crystal  system  method  remark  result
adsorbate-free Ti (0001) facet  C atom (in C4H10NSi; bonded to 2 H and Si, and to 2 Ti of the surface) of reacted SiMe2(NMe2)2 (split into C4H10NSi (on Ti), 2 × H (on Ti) and C2H6N (on Ti)), surface concentration Γ = 0.84 nm⁻²  RPBE ΔSCF on r²SCAN+rVV10 geometries  not checked against measurements; other products may be lower  C 1s CLS (reference: C bonded to 3 H and Si in gaseous BDMADMS, adsorbate-free surface WF added) -1.52 eV
a Si dangling bond (backed by three O) near the interface of SiO2 on Si0.5Ge0.5(001) strained to Si  3.6 Å into the amorphous SiO2 from interface 2, total charge 0, reaction: Si-H + H′2 → Si-H′ + HH′  HISS  one path at one site in one model; an end point may not be fully relaxed; the same calculation in HSE06 missed its lab check  initial-state energy relative to the isolated neutral passivated site and gas-phase H2 0.33 eV; energy of the transition state with respect to a lone neutral passivated site and a free H2 molecule 2.85 eV; final-state energy EFS measured from the neutral passivated site and gas-phase H2 at infinite separation 0.08 eV
amorphous In-Ga-Zn-O (In:Ga:Zn = 1:1:2)  O atom (bonded to 3 In and 1 Ga; 3.61 Å from the defect) at interstitial H (charge -1; as H on metal; nearest metals Zn at 1.6 Å, Ga at 1.8 Å, Zn at 2.9 Å, Ga at 3.0 Å and Ga at 3.3 Å)  DFT-r2SCAN  such values missed their lab check; a learned potential made the glass; usually not the lowest form at this charge; includes a lasting rearrangement of the glass  C_Q(¹⁷O) 1.98 MHz; quadrupole asymmetry parameter η 0.32
decomposition of SiH3Cl* to SiH2Cl* + H* on Ni/Si-terminated NiSi(111) preloaded with 1.9 (EtCp)/nm²  in-plane cell area 1.54 nm²  RPBE//rev-vdW-DF2  no saddle, as the path falls straight to the products  highest energy on the proposed pathway, referenced to products adsorbed on separate slabs 1.39 eV; apparent activation energy along the proposed path, relative to the reactant in the gas phase 0.32 eV